NbNi15Si24 (P3m1), (02-21) surface, no spin; r²SCAN; γ$_{surf}$: 1.58 J m-2
La$_5$N$_4$ (Immm); r²SCAN; net magnetization: 0.00 Bohr magnetons per atom
sulvanite-type Cu$_3$NbTe$_4$; r²SCAN; formation energy per atom: -0.36 eV/atom
AgMg$_2$InTe$_4$ (I$\bar{4}$2m); PBEsol; bulk modulus B: 40 GPa
Na$_2$CuTaSe$_4$ (P$\bar{4}$2m); r²SCAN; rigidity modulus: 4 GPa; elastic modulus (E): 11 GPa
DyIr2Si2 (I4/mmm); r²SCAN; theoretical density: 12.28 g/cm^3; signed distance to the hull of all other phases (positive above): -99 meV atom⁻¹; total density of states (TDOS) at E$_F$: 0.36 per eV per atom
Y$_4$N$_3$ (R$\bar{3}$m), (0001)-oriented surface; r²SCAN (remark: on (0001), next to Y); H$_2$ dissociated-state energy with the fragments next to each other (r2SCAN meta-GGA): -2.47 eV
β-Y$_2$Si$_2$O$_7$ (C2/m); HSE06; theoretical bandgap: 6.62 eV
SrPrCuSe$_3$ (Pnma); the study of doping limits (r2SCAN+rVV10, against HSE06's band edges); E$_C$ − E$_F$ at the n-type doping limit: 0.39 eV; p-type doping limit relative to the valence band maximum: 0.39 eV
Ni$_7$PdSi$_8$ (P$\bar{1}$), dilute Zn impurity; r²SCAN; enthalpy of solution of Zn: 0.14 eV; zinc solution energy E$_{sol}$ at saturation: 0.37 eV; lattice volume change per dissolved zinc atom: 0.8 Å^3
A15 Ti$_3$Au; r²SCAN; theoretical density: 8.59 g/cm^3; signed distance to the hull of all other phases (positive above): -112 meV atom⁻¹; cohesive energy E$_c$: 4.76 eV/atom; total density of states (TDOS) at E$_F$: 0.85 per eV per atom
CuSn$_2$Sb$_3$ (Cc); RPBE (remark: relaxed again to a volume 9% larger than its try's); RPBE adsorption energy of CO: -0.59 eV; RPBE adsorption energy difference (CO minus COOH): -0.36 eV
CaLa5S8 (I-4); r2SCAN+rVV10, for its lowest face; γ$_s$: 0.87 J m-2; workfunction ϕ: 2.46 eV
Sr$_2$Pt$_3$Ga$_5$ (Ibam), neutral Ga vacancy, Ga-rich; r²SCAN; ΔE$_f$: 1.68 eV
pseudobrookite-type Ga$_2$TiO$_5$; TASK; theoretical difference between the minimum direct gap and the fundamental gap with the TASK functional: 0.09 eV
D8m Mo$_5$Si$_3$, (210)-oriented surface; PBEsol; WF: 4.59 eV
Zr$_7$SiO$_{16}$ (P1), (01$\bar{1}$)-oriented surface; r²SCAN; γ$_{surf}$: 1.15 J m-2
Pd$_{13}$Ga$_5$ (C2/m); r²SCAN; formation energy per atom: -0.56 eV/atom
Os$_3$PtAl$_4$ (Pmmm); r²SCAN; theoretical density: 13.34 g/cm^3; signed distance to the hull of all other phases (positive above): 16 meV atom⁻¹; cohesive energy E$_c$: 6.21 eV/atom; total density of states (TDOS) at E$_F$: 0.53 per eV per atom
KSbO$_2$ (C2/c); HSE06; theoretical minimum direct energy gap: 2.93 eV; theoretical E$_{gap}$ with SO coupling: 2.93 eV
AgZnInTe$_3$ (Cm); r2SCAN+rVV10; theoretical density: 5.88 g/cm^3; signed distance to the hull of all other phases (positive above): 14 meV atom⁻¹; cohesive energy E$_c$: 2.88 eV/atom
CdZn7In8Al8O32 (Fmm2), (111) surface; r²SCAN; γ$_{surf}$: 1.41 J m-2
A15 Nb$_3$Si (Pm$\bar{3}$n), (211)-oriented surface; r²SCAN; WF: 3.78 eV
AgCuHgSiSe$_4$ (I$\bar{4}$); r2SCAN+rVV10; theoretical density: 6.27 g/cm^3; signed distance to the hull of all other phases (positive above): 15 meV atom⁻¹; cohesive energy E$_c$: 3.27 eV/atom